Calculated properties

## Ta3B2 (P4/mbm, no. 127), Ir substitutional on Ta (6-fold site), 1 in every 18 substituted
r2SCAN+rVV10 results
energy of substitution: 1.87 eV

## A15 Ti3Pd, Ta substitutional on Ti, 1 in every 24 substituted
PBEsol results
energy of substitution: 0.15 eV

## Ni8N (Fm-3m, no. 225), Pd substitutional on Ni (13-fold site), 1 in every 32 substituted
PBEsol results
energy of substitution: 0.53 eV

## Ca2Zn7In (C222, no. 21), Cd substitutional on Zn (site 3 of 5), 1 in every 21 substituted
HSE06 results
remark: doubtful: it includes the strain energy of another functional's geometry
energy of substitution: -0.06 eV

## BeAg2SiTe4 (I-4, no. 82), Sn substitutional on Si, 1 in every 4 substituted
r2SCAN results
energy of substitution: -0.24 eV

## SrPd12 (Immm), Cu substituting for Pd (site 2 of 3), 1 in 24
PET-OMat-S (machine-learned potential) results
energy of substitution: -0.02 eV

## Tl4Br3At (Cmmm, no. 65), Pb substitutional on Tl (next to 2 At and 4 Br), 1 in every 16 substituted
PET-MAD-S 1.6 (machine-learned potential) results
energy of substitution: 0.46 eV

## B2 CoGa (Pm-3m, no. 221), Pd substitutional on Co, 1 in every 16 substituted
PBEsol results
energy of substitution: -0.04 eV

## LaY2ScP4 (P2/m, no. 10), Si substitutional on P (next to 1 La, 2 Sc and 3 Y), 1 in every 16 substituted
PET-OMAD-S (machine-learned potential) results
energy of substitution: 2.30 eV

## CaWO4 (C2/c, no. 15), Mo substitutional on W, 1 in every 4 substituted
HSE06 results
remark: doubtful: it includes the strain energy of another functional's geometry
energy of substitution: 0.49 eV

## SiC (P3m1, no. 156), Cl substitutional on C (site 2 of 5), 1 in every 20 substituted
r2SCAN results
remark: doubtful: the cell, or its vacuum, may be too small for this result
energy of substitution: 4.80 eV

## HfNb3O6 (R-3, no. 148), As substitutional on O (3-fold site), 1 in every 24 substituted
N12 results
remark: doubtful: it includes the strain energy of another functional's geometry
energy of substitution: 6.85 eV

## Fe3Al2Ge (P63/mmc), Ni substituting for Fe, 1 in 18
r2SCAN results
energy of substitution: -0.26 eV

## Pd2Au2Al (I4/mmm, no. 139), Zn substitutional on Al, 1 in every 5 substituted
LDA results
remark: doubtful: it includes the strain energy of another functional's geometry
energy of substitution: 0.90 eV

## Ru5Al6 (C2/m, no. 12), Zn substitutional on Al (13-fold site), 1 in every 18 substituted
PBEsol results
energy of substitution: 1.43 eV

## Y12In3Al (P4/mmm), Tl substituting for In (site 2 of 2), 1 in 6
TM results
remark: doubtful: it includes the strain energy of another functional's geometry
energy of substitution: 0.35 eV

## SrBiO2Br (P2_1/m, no. 11), Sb substitutional on Bi, 1 in every 6 substituted
r2SCAN results
remark: doubtful: the cell isn't fully relaxed
energy of substitution: -0.27 eV

## kesterite Cu2ZnSnSe4 (I-4, no. 82), Zr substitutional on Cu (site 2 of 2), 1 in every 10 substituted
optB88-vdW results
remark: doubtful
energy of substitution: -0.94 eV

## Bi4Ta2O11 (P-1), Zn substituting for Bi (site 3 of 4), 1 in 8
MACE-MPA-0 (machine-learned potential) results
energy of substitution: 0.86 eV

## SrPdZnGe2 (I-4m2, no. 119), In substitutional on Pd, 1 in every 5 substituted
HSE06 results
remark: doubtful: it includes the strain energy of another functional's geometry
energy of substitution: 1.18 eV

## Ti3Nb3Ge4 (C2, no. 5), Al substitutional on Ge (site 1 of 3), 1 in every 12 substituted
PBEsol results
energy of substitution: 0.88 eV

## HfTiGe (P31m), Mo substituting for Hf, 1 in 9
r2SCAN results
energy of substitution: 1.19 eV

## Cs2ScCl5 (P4/mmm, no. 123), Se substitutional on Cl (6-fold site), 1 in every 20 substituted
AM05 results
remark: doubtful: it includes the strain energy of another functional's geometry
energy of substitution: 3.03 eV

## Hf3Si2 (P4/mbm, no. 127), Pd substitutional on Si, 1 in every 12 substituted
mBEEF results
remark: doubtful: it includes the strain energy of another functional's geometry
energy of substitution: 0.85 eV